Simulation summary

According to r2SCAN meta-GGA, Ni3Ta7O20 (nickel tantalum oxide) in Cmm2 (remark: the magnetic order is undecided) has a magnetic moment of 0.17 μB per atom.
At the r2SCAN meta-GGA level, a (110)-oriented surface of Cu4Pd12S7 (copper palladium sulfide) in I-43m shows a r2SCAN molecular adsorption energy of H2 of -0.72 eV.
At the r²SCAN+rVV10 level, CaCu2Te2 (calcium copper telluride) in P-3m1 shows a magnetic moment of 0.00 μB per atom.
At the r2SCAN meta-GGA level, a neutral N vacancy defect in Be9Sc2N8 (beryllium scandium nitride) in P63/mmc shows a total magnetic moment difference (cell with one vacancy minus perfect cell) of 0.00 μ_B.